{"formula": "ordered Cs1.5Rb1.5Au2I", "sg": "C2/m", "xc": "MACE-MPA-0 (machine-learned potential)", "formation enthalpy [eV/atom]": -0.75}
{"formula": "Sc6IrRu3Tl2", "sg": "I4mm", "xc": "PET-OMat-S (machine-learned potential)", "Voigt–Reuss–Hill shear modulus [GPa]": 47.45, "Hill Young's modulus EH [GPa]": 122.0, "highest phonon frequency at q = 0 for the cell used in the calculation [cm^-1]": 306.4, "mixing enthalpy with respect to P4/mmm Sc3Ru2Tl and P4/mmm Sc3Ir2Tl [meV atom⁻¹]": -9.261, "Poisson's ratio (Hill)": 0.286, "speed of sound (longitudinal, polycrystalline) [km s⁻¹]": 4.283}